Computed values

ordered Hg₀.₂Zn₀.₈Te in I-4m2 was studied in HSE, where its lattice constant a equals 4.397 Å, its lattice constant c equals 31.24 Å, its density equals 6.048 g/cm³, its mean distance to the nearest neighbour equals 2.682 Å, its shortest distance from Te to its first shell of neighbours equals 2.663 Å and its longest distance from Te to its first shell of neighbours equals 2.813 Å. Within GGA-PBEsol, InGeTe₂ in R-3m (ε_biax = +3% in the (0001) plane) is found to have a lattice constant a of 4.395 Å, a lattice constant c of 20.06 Å, a density of 6.572 g/cm³, a mean distance to the nearest neighbour of 3.012 Å, a shortest distance from Te to its first shell of neighbours of 2.985 Å and a longest distance from Te to its first shell of neighbours of 3.094 Å. Within r²SCAN, V3GaO8 in Cm (-2.4% uniaxial strain along [010]) is found to have a lattice constant a of 12.07 Å, a lattice constant b of 3.581 Å, a lattice constant c of 6.469 Å, a density of 4.359 g/cm³, a mean distance to the nearest neighbour of 1.772 Å and a shortest distance from O to its first shell of neighbours of 1.653 Å. Within r²SCAN, Au₅Ag in Cmmm is found to have a lattice constant a of 4.088 Å, a lattice constant b of 12.54 Å, a lattice constant c of 4.090 Å, a density of 17.31 g/cm³, a mean distance to the nearest neighbour of 2.891 Å and a shortest distance from Ag to its first shell of neighbours of 2.891 Å.